Computed values

CuAgI$_{2}$ (space group #122) by r2SCAN+rVV10 => theoretical density 5.82 g/cm3, E$_{coh}$ 2.76 eV per atom
AlInO$_{3}$ (space group #194) by r2SCAN meta-GGA => theoretical density 5.80 g/cm3, E$_{hull}$ (compound itself excluded from the hull) 33 meV/atom, E$_{coh}$ 5.44 eV per atom
GaCo$_{2}$ (space group #63) by r2SCAN meta-GGA => theoretical density 8.64 g/cm3, E$_{hull}$ (compound itself excluded from the hull) 139 meV/atom, E$_{coh}$ 4.08 eV per atom, N(E$_{F}$) 0.59 per eV per atom
Sr$_{2}$CaP$_{2}$O$_{8}$ (space group #166) by r2SCAN meta-GGA => theoretical density 4.18 g/cm3, E$_{hull}$ (compound itself excluded from the hull) 14 meV/atom, E$_{coh}$ 5.85 eV per atom
MoPb$_{2}$O$_{5}$ (space group #12) by r2SCAN meta-GGA => theoretical density 7.01 g/cm3, E$_{hull}$ (compound itself excluded from the hull) -4 meV/atom, E$_{coh}$ 4.98 eV per atom [experiment: density = 7.1 g/cm³ (single crystal)]
AlAs by r2SCAN+rVV10 => theoretical density 3.72 g/cm3, E$_{hull}$ (compound itself excluded from the hull) -608 meV/atom, E$_{coh}$ 4.01 eV per atom [experiment: density = 3.79 g/cm³ (298 K), cohesive energy = 774 kJ/mol, or 4.01 eV per atom (zincblende, heat of atomization at 298 K, from thermochemical data)]
Ti$_{3}$O$_{5}$ (space group #12) by r2SCAN meta-GGA => theoretical density 4.28 g/cm3, E$_{hull}$ (compound itself excluded from the hull) 4 meV/atom, N(E$_{F}$) 0.25 per eV per atom [experiment: density = 4.24 g/cm³ (monoclinic, X-ray density)]
Ni$_{4}$Zr$_{3}$Sb$_{4}$ (space group #121) by DFT (PBEsol) => theoretical density 7.64 g/cm3, E$_{hull}$ (compound itself excluded from the hull) -11 meV/atom
lautite (CuAsS) (space group #62) by r2SCAN+rVV10 => theoretical density 4.97 g/cm3, E$_{hull}$ (compound itself excluded from the hull) -10 meV/atom, E$_{coh}$ 3.65 eV per atom, N(E$_{F}$) 0.02 per eV per atom [experiment: CuAsS (lautite, Pna21): density = 4.9 g/cm³]
AlS (space group R3m) by r2SCAN meta-GGA => theoretical density 2.16 g/cm3, E$_{hull}$ (compound itself excluded from the hull) 18 meV/atom, E$_{coh}$ 4.29 eV per atom
TiHfO$_{4}$ (space group #13) by r2SCAN+U => theoretical density 7.23 g/cm3 [experiment: TiHfO4 (Pbcn): density = 7.21 g/cm³]
Ru$_{3}$Ta (space group #221) by r2SCAN meta-GGA => theoretical density 13.85 g/cm3, E$_{hull}$ (compound itself excluded from the hull) 65 meV/atom, E$_{coh}$ 6.91 eV per atom, N(E$_{F}$) 1.02 per eV per atom
Na2CdCl4 (space group Pbam) by r2SCAN+rVV10 => theoretical density 3.10 g/cm3, E$_{hull}$ (compound itself excluded from the hull) 3 meV/atom, E$_{coh}$ 3.10 eV per atom
Pt$_{2}$Ni$_{3}$Fe$_{3}$ (space group #47) by r2SCAN meta-GGA => theoretical density 12.23 g/cm3, E$_{hull}$ (compound itself excluded from the hull) -1 meV/atom, E$_{coh}$ 5.16 eV per atom, N(E$_{F}$) 0.46 per eV per atom
K3AlH6 (space group P21/c) by r2SCAN meta-GGA => theoretical density 1.65 g/cm3, E$_{hull}$ (compound itself excluded from the hull) 11 meV/atom, E$_{coh}$ 2.32 eV per atom
ThRuSi2 (space group P21/m) by r2SCAN meta-GGA => theoretical density 8.70 g/cm3, E$_{hull}$ (compound itself excluded from the hull) 16 meV/atom, E$_{coh}$ 6.28 eV per atom, N(E$_{F}$) 0.34 per eV per atom
Nb$_{2}$Ba$_{3}$O$_{7}$ (space group #139) by r2SCAN meta-GGA => theoretical density 6.50 g/cm3, E$_{coh}$ 6.31 eV per atom, N(E$_{F}$) 0.23 per eV per atom
MnCu$_{4}$S$_{4}$ (space group #215) by r2SCAN meta-GGA => theoretical density 4.74 g/cm3, E$_{hull}$ (compound itself excluded from the hull) 26 meV/atom, E$_{coh}$ 3.84 eV per atom, N(E$_{F}$) 0.39 per eV per atom
ZnMg$_{4}$O$_{5}$ (space group #87) by r2SCAN meta-GGA => theoretical density 4.30 g/cm3, E$_{hull}$ (compound itself excluded from the hull) 17 meV/atom, E$_{coh}$ 4.94 eV per atom
AuRuSc$_{2}$ (space group #225) by r2SCAN meta-GGA => theoretical density 9.11 g/cm3, E$_{hull}$ (compound itself excluded from the hull) 86 meV/atom, E$_{coh}$ 5.15 eV per atom, N(E$_{F}$) 0.54 per eV per atom
MoV$_{3}$O$_{6}$ (space group #146) by r2SCAN+U => theoretical density 5.40 g/cm3, E$_{hull}$ (compound itself excluded from the hull) 14 meV/atom
Th$_{5}$GaSe$_{4}$ (space group #87) by r2SCAN meta-GGA => theoretical density 9.55 g/cm3, E$_{hull}$ (compound itself excluded from the hull) 3 meV/atom, E$_{coh}$ 5.79 eV per atom, N(E$_{F}$) 0.60 per eV per atom
Cd$_{2}$MgTe$_{3}$ (space group #9) by r2SCAN meta-GGA => theoretical density 5.03 g/cm3, E$_{hull}$ (compound itself excluded from the hull) 2 meV/atom, E$_{coh}$ 2.51 eV per atom
MgCu$_{2}$SiSeS$_{3}$ (space group #31) by r2SCAN meta-GGA => theoretical density 3.81 g/cm3, E$_{hull}$ (compound itself excluded from the hull) 17 meV/atom, E$_{coh}$ 3.98 eV per atom